Computed values

Task: estimate the r2SCAN meta-GGA result for Na2Er2O(BO3)2 in P21/c.
Answer: phonon cut-off frequency ν_max 1417 cm-1, maximum longitudinal phonon frequency at the Gamma point 1412 cm-1, centroid of the phonon DOS 445 cm-1, ΘD from the first moment of the phonon DOS 853 K, width of the widest forbidden frequency range between phonon bands 232 cm-1 and energy of zero-point lattice vibrations 82.7 meV atom⁻¹